crystal, symmetry, system, method, remark, result
rhombohedral Ir3Cu2, "R-3m, #166", "(10-11) face, 9.2-Å-thick slab", r2SCAN+SOC, -, DOS within ~0.2 eV of E_F 0.992 states/eV per atom
Ni6Zn2N, Fm-3m, -, HSE06 hybrid DFT, -, DOS within ~0.2 eV of E_F 0.494 states/eV per atom
hexagonal VSe2 (vanadium diselenide), "P63/mmc, #194", "two-dimensional (2D) nanosheet, 1L", r2SCAN meta-GGA, -, DOS within ~0.2 eV of E_F 0.487 states/eV per atom; spin polarization ratio near the Fermi energy 84.26 %; maximum spin magnetic moment on a single atom 1.314 Bohr magnetons
BaHfP2, R-3m, -, DFT (PBEsol), -, DOS within ~0.2 eV of E_F 0.188 states/eV per atom; mean Fermi speed 5.657 10⁵ m/s
Sc6As2S, C2/m, -, optPBE-vdW, -, DOS within ~0.2 eV of E_F 1.026 states/eV per atom
ScBiS2, -, "(010) surface slab, ~7 Å thick ({11-20} of the parent hexagonal lattice)", vdW-DF-cx, doubtful, DOS within ~0.2 eV of E_F 0.116 states/eV per atom
Heusler ScPd2Sn, Fm-3m, "(110) surface, 11.5 Å film", HSE06 hybrid DFT, -, DOS within ~0.2 eV of E_F 0.349 states/eV per atom
tetragonal MnAuAg, "I4mm, #107", -, HSE06 hybrid DFT, -, DOS within ~0.2 eV of E_F 0.295 states/eV per atom; spin polarization ratio near the Fermi energy -20.91 %; maximum spin magnetic moment on a single atom 4.351 Bohr magnetons
β-USi2, P6/mmm, "(11-20) surface, 4.0 Å film", r2SCAN meta-GGA, -, DOS within ~0.2 eV of E_F 0.939 states/eV per atom; spin polarization ratio near the Fermi energy 61.79 %; maximum spin magnetic moment on a single atom 2.238 Bohr magnetons
MgW4Ir5, P4/mmm, "(110) surface, 7.9 Å film", vdW-DF2, -, DOS within ~0.2 eV of E_F 0.913 states/eV per atom
tetragonal Au5Zn4Ge, "P4/mmm, #123", -, HISS, -, DOS within ~0.2 eV of E_F 0.197 states/eV per atom
monoclinic Fe2Co3Ni4, "C2/m, #12", -, DFT-LDA, -, DOS within ~0.2 eV of E_F 1.083 states/eV per atom; spin polarization ratio near the Fermi energy -62.15 %; maximum spin magnetic moment on a single atom 2.571 Bohr magnetons
orthorhombic MgZrRh, "Pnma, #62", "(001) face, 4.1-Å-thick slab", r2SCAN meta-GGA, -, DOS within ~0.2 eV of E_F 0.812 states/eV per atom
rhombohedral MoGeO2, "R-3m, #166", "(11-20) face, 4.2-Å-thick slab", DFT (PBEsol), doubtful, DOS within ~0.2 eV of E_F 0.491 states/eV per atom
monoclinic Zr3Se4, "C2/m, #12", "(110) face, 10.4-Å-thick slab", r2SCAN meta-GGA, -, DOS within ~0.2 eV of E_F 0.485 states/eV per atom
monoclinic CaGa4, "C2/m, #12", -, r2SCAN+SOC, -, DOS within ~0.2 eV of E_F 0.146 states/eV per atom